Calculated properties

| Formula | Space group | Functional | Remark | m_h* (harmonic average over directions) [m₀] |
|---|---|---|---|---|
| Cs2Y2S3O | Pm | PBE | doubtful | 0.695 |
| SnSi3O8 | C2 | r²SCAN | doubtful | 4.211 |